Computed values

At the SCAN+rVV10 level, a neutral vacant Zn site (Va_Zn) in ZnPVO₅ (C2/c, #15) (cell size N_atoms = 32) shows a net spin moment of the cell of 5.999 μB and a largest spin moment on one atom of 1.511 μB.